Simulation summary

1. TiTaAlN(11-20) (P-6m2), d_slab = 6.0 Å: GGA-PBEsol surface energy 2.5 J/m²
2. half-Heusler ZrNiGe(110) (F-43m), d_slab = 4.1 Å: HSE06 (remark: doubtful: it includes the strain energy of another functional's geometry) surface energy 2.1 J/m²